DFT results

compound; symmetry; theory; result
MgRhZn; No. 38; r²SCAN; "elastic constant (C11) 218 GPa; elastic constant (C12) 86.2 GPa; elastic constant (C13) 60.5 GPa; elastic constant (C22) 176 GPa; elastic constant (C23) 100 GPa; elastic constant (C33) 207 GPa"
Rb4NaCr3Br12; No. 229; HSE; sizes of the largest moments within atomic spheres (Cr) 3.37 μB
V2Ni3Ru3; No. 47; r²SCAN; "elastic constant (C11) 396 GPa; elastic constant (C12) 178 GPa; elastic constant (C13) 235 GPa; elastic constant (C22) 405 GPa; elastic constant (C23) 214 GPa; elastic constant (C33) 353 GPa"
Ba3Si2As4; No. 15; r2SCAN+rVV10; band centre from the valence band top (filled shells, As 4p) -1.56 eV